Computed values

a-InGaZnO4 (cooling rate 270 K/ps), O atom (neighbours Zn at 1.93 Å (which has 4 O), Zn at 1.94 Å (3 O), Zn at 1.98 Å (4 O), In at 2.34 Å (6 O)), defect-free, melt-quenched sample 6, broadened by 1 eV, energy scale aligned to the experimental peak of ZnO by LAK with a full core hole on r2SCAN geometries (remark: not checked against measurements; a learned potential made the glass) → maximum cross-section σ_max of the 1st of 5 O K-edge absorption peaks 1.13 Mb, O K-edge XAS peak cross-section (peak 2 of 5) 0.81 Mb, absolute height of the 3rd of 5 oxygen K-edge absorption peaks 0.44 Mb, O K-edge XAS intensity at the top of peak 4 of 5 (as a cross section) 0.47 Mb, O K-edge XAS intensity at the top of peak 5 of 5 (as a cross section) 0.47 Mb